Simulation summary

formula	symmetry	theory	result
ZrGe$_4$SiN$_8$	R3m	PET-OMat-S (machine-learned potential)	cell volume per atom 11 A^3/atom
AgHg$_2$InTe$_2$Se$_2$	Fmm2	MS0	formation energy from the elements -0.3 eV atom⁻¹
HgMg$_3$SeTe$_3$	Amm2	MACE-MPA-0 (machine-learned potential)	formation energy from the elements -0.8 eV atom⁻¹
AuAlSe2	I-42d	PBEsol	cell volume per atom 24 A^3/atom